Calculated properties

crystal, space group, case, theory, remark, net spin on all the Ga atoms [electrons], net spin on all the In atoms [electrons], net spin on all the O atoms [electrons], net spin on all the Sn atoms [electrons], net spin on all the Zn atoms [electrons]
InGaZnO4, P2/m, "Sn on Ga's site next to a vacancy of Zn, Ga and Zn ordered in rows, charge 0, spin 1/2, about C1 symmetry", hybrid DFT (HSE06), this charge is never the stable one, 0.00, -0.02, 1.02, 0.00, 0.00